Simulation summary

We ran r2SCAN on r2SCAN+rVV10 geometries on intact adsorbed Ti(NMe2)4 on a-InGaZnO4 (6.9 OH/nm²) (surface coverage 0.86 nm⁻²) (remark: one small patch, and a learned potential made the glass; the surface is metastable, as it has a lower form) and found that its E_vac(with adsorbate) − E_vac(without adsorbate) is -0.49 eV. We ran r2SCAN on r2SCAN+rVV10 geometries on the adsorbed product of the step O-H* + TaCl5 → O-TaCl4* + HCl on hydroxylated monoclinic HfO2(001), with 7.6 bridging OH per nm² (coverage 0.95 per nm²) (remark: the product may have lower forms) and found that its E_vac(with adsorbate) − E_vac(without adsorbate) is 1.01 eV. When the adsorbed product of the step N-H* + N-Hf(NMe2)3* → (N)2Hf(NMe2)2* + HNMe2 (earlier: Hf(NMe2)4 binds at N-H and loses NMe2 as HNMe2) on β-Si3N4 (0001) facet functionalized with NH2 at 6.0/nm² and NH at 6.0/nm² (surface coverage 0.67 nm⁻²) is calculated with r2SCAN on r2SCAN+rVV10 geometries (remark: the product may have lower forms), the E_vac(with adsorbate) − E_vac(without adsorbate) is 0.28 eV. When the adsorbed product of the step O-Mo(NtBu)2(NMe2)* + O → O-Mo(NtBu)2(NMeCH2)* + OH (earlier: Mo(NtBu)2(NMe2)2 binds at O-H and loses NMe2 as HNMe2) on α-cristobalite SiO2 (101) with silanol number αOH = 4.9 nm⁻² (single silanols) (surface coverage 0.61 nm⁻²) is calculated with r2SCAN on r2SCAN+rVV10 geometries (remark: the product may have lower forms), the E_vac(with adsorbate) − E_vac(without adsorbate) is -0.78 eV.